Simulation summary

We ran ωB97M-V/SMD//B3LYP-D4 on the intermediate in the aqueous cleavage of the B-O bond of [B(OH)2(OOH)-OH]⁻ by H2O2 (keeping its O-O bond) (3 further explicit waters, etchant at 1 mol/L, dissociative path; at this point: with the bond broken and nothing in its place) and found that its intrinsic atomic orbital charge on the central B is 0.96 e and its intrinsic atomic orbital charge on the leaving O is -0.78 e.